First-principles data

According to HSE06, the vacancy-Be pair (VGa–BeGa) in GaN (charge -1, spin 3/2, about C1 symmetry, nucleus: Ga with 4 N at 1.92 to 1.95 Å, 5.23 Å from the atom with the most spin) has a ⁶⁹Ga nuclear quadrupole coupling eQV_zz/h of 9.74 MHz, a quadrupole asymmetry parameter of 0.77, a local spin population from Voronoi analysis of -0.005 electrons, a s-orbital spin population in the atom's PAW sphere of -0.006 electrons, a p-projected spin magnetization within the atom's PAW sphere of -0.011 electrons and an integrated d spin density inside the atomic PAW sphere of 0.009 electrons.
At the PBEsol on HSE06 geometries level, an As substitutional on Ga (AsGa) in β-Ga2O3 (C2/m) (charge +1, spin 1/2, on the Ga site with 4 O at a mean 1.84 Å, about Cs symmetry, nucleus: Ga with 4 O at 1.83 to 1.86 Å, 5.89 Å from the atom with the most spin) (remark: this charge is never the stable one) shows a ⁶⁹Ga nuclear quadrupole coupling eQV_zz/h of 14.2 MHz and a local spin population from Voronoi analysis of 0.004 electrons.